Calculated properties

clean Ru(0001) surface, band of the rock of CH3 bonded to Ru and Si (the 2nd highest in wavenumber of 3 such; one mode per cell) at the reacting site before the step Cl* + SiMe3* → SiMe3Cl (earlier: SiMe3Cl dissociates at its bond to Cl), 1.0 nm² cell; rev-vdW-DF2 (remark: not checked against measurements); infrared intensity (per cell, field normal to the surface): 0.2 km/mol
initially bare hexagonal La2O3(0001), after adsorbing 1.7 HBr per nm², 1.20 nm² cell; r2SCAN+rVV10 (remark: from a provisional projection); mean H-O ICOHP (added H bonded to 1 O): -9.38 eV; mean H-O bond order ICOBI (added H bonded to 1 O): 0.81